Computed values

cubic BP (space group F4̄3m), in shear on (111) along [-1-12], other stresses relaxed by DFT (PBEsol) → true shear stress (at 21% shear strain) 32.3 GPa, true shear stress (at 24.5% shear strain) 36.2 GPa, true shear stress (at 25.6% shear strain) 36.6 GPa, true shear stress (at 28% shear strain) 35.3 GPa
orthorhombic PdSi (space group Pnma), MnP-type structure, axes b < a < c, in shear on (001) along [010], other stresses relaxed by DFT (r2SCAN) → true shear stress (at 1.4% shear strain) 1.20 GPa, true shear stress (at 3.5% shear strain) 2.98 GPa, true shear stress (at 7% shear strain) 5.62 GPa, true shear stress (at 10.5% shear strain) 7.16 GPa
orthorhombic HfSi₂ (space group Cmcm), C49 structure, axes c < a < b, in shear on (010) along [001], other stresses relaxed by DFT (PBEsol) → true shear stress (at 19.2% shear strain) 15.2 GPa, true shear stress (at 20.1% shear strain) 15.0 GPa, true shear stress (at 21% shear strain) 14.5 GPa
cubic Y₂O₃ (space group Ia3̄), bixbyite-type structure, in shear on (011) along [100], other stresses relaxed by DFT (PBEsol) → true shear stress (at 21% shear strain) 13.4 GPa, true shear stress (at 22.8% shear strain) 13.8 GPa, true shear stress (at 24.5% shear strain) 13.5 GPa
RuO2 (space group P42/mnm), rutile-type structure, in shear on (110) along [001], other stresses relaxed by RPBE (remark: past the first instability in r2SCAN) → true shear stress (at 25.2% shear strain) 23.7 GPa
cubic PtAl₂ (space group Fm3̄m), fluorite-type structure, in shear on (111) along [-1-12], other stresses relaxed by DFT (PBEsol) → true shear stress (at 1.4% shear strain) 0.51 GPa, true shear stress (at 3.5% shear strain) 1.22 GPa, true shear stress (at 7% shear strain) 2.04 GPa, true shear stress (at 8.8% shear strain) 2.27 GPa
tetragonal IrO₂ (space group P4₂/mnm), rutile-type structure, in shear on (010) along [001], other stresses relaxed by DFT (r2SCAN) (remark: run without spin, though a magnetic state lies lower at the highest stress; past the peak, where the crystal may have given way) → true shear stress (at 42.9% shear strain) 40.1 GPa
InN (space group P63mc), wurtzite structure, in shear on (0001) along [2-1-10], other stresses relaxed by DFT (PBEsol) → true shear stress (at 21% shear strain) 8.02 GPa, true shear stress (at 24.5% shear strain) 8.50 GPa, true shear stress (at 26.6% shear strain) 8.57 GPa, true shear stress (at 28% shear strain) 8.56 GPa, true shear stress (at 29.8% shear strain) 8.38 GPa, true shear stress (at 31.5% shear strain) 8.02 GPa
Ni2Al3 (space group P-3m1), D513 structure, in shear on (11-20) along [0001], other stresses relaxed by DFT (PBEsol) (remark: the indices depend on the axes' setting, which may be turned 180° about c from the usual one) → true shear stress (at 18.4% shear strain) 13.2 GPa, true shear stress (at 19.3% shear strain) 13.3 GPa, true shear stress (at 19.7% shear strain) 13.3 GPa, true shear stress (at 20.4% shear strain) 13.0 GPa, true shear stress (at 21% shear strain) 12.5 GPa
hexagonal WSe₂ (space group P6₃/mmc), 2H polytype, in shear on (0001) along [2-1-10], other stresses relaxed by r2SCAN+rVV10 → true shear stress (at 1.4% shear strain) 0.22 GPa, true shear stress (at 3.5% shear strain) 0.50 GPa, true shear stress (at 5.2% shear strain) 0.63 GPa, true shear stress (at 6.1% shear strain) 0.67 GPa, true shear stress (at 7% shear strain) 0.68 GPa, true shear stress (at 7.9% shear strain) 0.67 GPa
cubic InAs (space group F4̄3m), in shear on (111) along [1-10], other stresses relaxed by RPBE → true shear stress (at 36.8% shear strain) 3.74 GPa, true shear stress (at 38.5% shear strain) 3.54 GPa
Ru (space group Fm-3m), under a constant hydrostatic pressure of 4 GPa, in shear on (111) along [11-2], other stresses relaxed, stress and strain counted from the hydrostatic state by RPBE (remark: past the first instability in r2SCAN) → true shear stress (at 10.5% shear strain) 14.6 GPa, true shear stress (at 14% shear strain) 18.4 GPa, true shear stress (at 17.5% shear strain) 21.1 GPa, true shear stress (at 21% shear strain) 22.2 GPa, true shear stress (at 24.5% shear strain) 21.4 GPa
Ag (space group Fm-3m), in shear on (001) along [110], other stresses relaxed by RPBE → true shear stress (at 1.4% shear strain) 0.47 GPa, true shear stress (at 3.5% shear strain) 1.15 GPa, true shear stress (at 7% shear strain) 2.21 GPa, true shear stress (at 10.5% shear strain) 2.97 GPa
cubic NbN (space group Fm3̄m), in shear on (111) along [1-10], other stresses relaxed by DFT (PBEsol) (remark: in r2SCAN the structure is unstable, or nearly so, even before it's strained) → true shear stress (at 1.4% shear strain) 2.02 GPa, true shear stress (at 3.5% shear strain) 5.41 GPa, true shear stress (at 7% shear strain) 10.8 GPa, true shear stress (at 8.8% shear strain) 13.0 GPa, true shear stress (at 10.5% shear strain) 14.3 GPa, true shear stress (at 11.4% shear strain) 14.2 GPa
Be (space group P63/mmc), in shear on (0001) along [2-1-10], other stresses relaxed by DFT (PBEsol) → true shear stress (at 1.4% shear strain) 2.34 GPa, true shear stress (at 3.5% shear strain) 5.78 GPa, true shear stress (at 7% shear strain) 11.1 GPa, true shear stress (at 10.5% shear strain) 15.4 GPa, true shear stress (at 14% shear strain) 18.5 GPa, true shear stress (at 15.8% shear strain) 19.3 GPa
CdS (space group F-43m), in shear on (111) along [1-10], other stresses relaxed by RPBE → true shear stress (at 1.4% shear strain) 0.18 GPa, true shear stress (at 3.5% shear strain) 0.44 GPa, true shear stress (at 7% shear strain) 0.87 GPa, true shear stress (at 10.5% shear strain) 1.26 GPa, true shear stress (at 14% shear strain) 1.61 GPa, true shear stress (at 17.5% shear strain) 1.93 GPa